Calculated properties

The complex formed by a vacancy on the O sublattice and Ti at the Zr position (V_O–Ti_Zr) in baddeleyite (zirconium oxide) (charge 0, spin 1, on the O site with 3 Zr at a mean 2.09 Å, about C1 symmetry, nucleus: Zr with 6 O at 2.04 to 2.16 Å, 4.14 Å from the atom with the most spin) was studied in DD-PBE0 on HSE06 geometries (remark: hardly checked against measurements for such a metal; the isotropic part is numerically unsure by about 3 MHz; the isotropic part lacks core polarization), where its isotropic ⁹¹Zr hyperfine coupling a equals -21.7 MHz.